{"compound": "VB2O4", "space_group": "C2/c", "system": "transition: Néel", "method": "HSE06 fit to orders, Monte Carlo", "Néel temperature by the fit to orders in HSE06 [K]": 153}
{"compound": "Y5N4", "space_group": "C2/m", "method": "DFT-r2SCAN", "volume [Å³ per atom]": 16.6}
{"compound": "TaCo3B2", "space_group": "R-3m", "method": "DFT-r2SCAN", "volume [Å³ per atom]": 9.5}
{"compound": "GaBAs2", "space_group": "I-42d", "method": "r2SCAN+rVV10", "net moment [μB per atom]": 0.00}
{"compound": "Nb2S3", "space_group": "P21/m", "method": "r2SCAN+rVV10", "energy of formation [eV per atom]": -1.28}
{"compound": "YMgIr2Zn2", "space_group": "Imm2", "method": "DFT-r2SCAN", "energy of formation [eV per atom]": -0.59}
{"compound": "NiAl2TiO6", "space_group": "R3", "method": "DFT-r2SCAN", "energy of formation [eV per atom]": -2.86}
{"compound": "Ti3Ag2Ge3", "space_group": "P1", "method": "DFT-r2SCAN", "volume [Å³ per atom]": 16.8}
{"compound": "Rh2WO6", "space_group": "P42/mnm", "method": "r2SCAN+rVV10", "net moment [μB per atom]": 0.00}
{"compound": "Al3BC3", "space_group": "P6_3/mmc", "method": "diffusion Monte Carlo on cohesion (with LDA's fixed nodes, against r2SCAN)", "correction by diffusion Monte Carlo to the cohesive energy [eV per atom]": -0.02}
{"compound": "VWSi2", "space_group": "P4/nmm", "method": "DFT-r2SCAN", "theoretical band gap [eV]": 0.00}
{"compound": "Ba3B19O7", "space_group": "Pmn2_1", "system": "spin-unpolarized", "method": "DFT-r2SCAN", "volume [Å³ per atom]": 10.0}